1. Pt2Ni2Pd (space group Cm): PET-OMat-S (machine-learned potential) B0 203 GPa
2. tetragonal Cr4FeCoB4 (space group P4/m): SevenNet-l3i5 (machine-learned potential) B0 306 GPa
3. chalcopyrite AgInSe2 (space group I-42d): r2SCAN+rVV10 B0 54 GPa [observed: bulk modulus = 42 GPa (chalcopyrite)]
4. Cu2AlInSe4 (space group I-4): PET-OMAD-S (machine-learned potential) B0 65 GPa
5. orthorhombic ordered Sn0.5Ge0.5O2 (space group Pmmm): MACE-MPA-0 (machine-learned potential) B0 188 GPa
6. tetragonal ordered Hg0.8Zn0.2Te (space group I-4m2): GGA-PBE B0 36 GPa
7. Ga2TeSe (space group P3m1): PET-OMat-S+D3(BJ) (machine-learned potential) B0 29 GPa
8. hexagonal HfWN2 (space group P-6m2): SevenNet-l3i5 (machine-learned potential) (remark: doubtful: it relaxed to a cell whose proportions differ from the given one's by over 8%) B0 361 GPa
9. cubic CaSn3Se4 (space group Pm-3m): r²SCAN B0 53 GPa
10. tetragonal Sc2InGaN4 (space group I4/mmm): GGA-PBEsol B0 194 GPa
11. Ba3SrSi4N8 (space group Cm): PET-MAD-S 1.6 (machine-learned potential) B0 100 GPa
12. Cu2WS2Se2 (space group Cmm2): PBE+D3(BJ) B0 30 GPa
13. rhombohedral Ge3C (space group R3m): PET-OMat-S (machine-learned potential) B0 82 GPa
14. tetragonal TiCrN2 (space group P4/mmm): MACE-MPA-0 (machine-learned potential) B0 210 GPa
15. monoclinic In2Ga2AlAs5 (space group Cm): SevenNet-l3i5 (machine-learned potential) B0 55 GPa
16. rhombohedral Mg6TeSeO12 (space group R-3): MACE-MPA-0 (machine-learned potential) B0 131 GPa
17. monoclinic HfZrP2Cl2 (space group Pm): PBE+D3(BJ) B0 33 GPa
18. orthorhombic ordered Zr0.5Ti0.5Si (space group Pmn2_1): SevenNet-0 (machine-learned potential) B0 138 GPa
19. CoAgSb2 (space group P-3m1): DFT-LDA B0 111 GPa
20. monoclinic Ti2Ta2NbVSi12 (space group C2): PET-MAD-S 1.6 (machine-learned potential) B0 155 GPa
21. tetragonal Li4PbSe2I2 (space group P4/mmm): PET-OMat-S (machine-learned potential) B0 23 GPa
22. Al3InAs4 (space group P-43m): GGA-PBEsol B0 68 GPa
23. triclinic SnSiGeO6 (space group P1): SevenNet-0 (machine-learned potential) B0 29 GPa
24. AuCuSn2 (space group P-3m1): GGA-PBEsol B0 93 GPa
25. Pt3NiSi4 (space group Pm): GGA-PBE B0 173 GPa
26. Fe3Co2 (space group Fmmm): PET-OMat-S (machine-learned potential) B0 168 GPa
27. Ir (iridium): GGA-PBE B0 351 GPa [observed: bulk modulus = 355 GPa (fcc, 300 K)]
28. cubic ordered GaSb0.25As0.75 (space group P-43m): GGA-PBE B0 55 GPa
29. Sr2HfZrO6 (space group C2/m): MACE-MPA-0 (machine-learned potential) B0 154 GPa
30. monoclinic InAlO3 (space group Cm): MACE-MPA-0+D3(BJ) (machine-learned potential) B0 166 GPa
31. Ge (germanium): GGA-PBE B0 59 GPa [observed: bulk modulus = 75.2 GPa (single crystal, 298 K, from single-crystal stiffnesses)]
32. monoclinic ordered Cd0.25Mg0.75O (space group Pm): MACE-MPA-0 (machine-learned potential) B0 97 GPa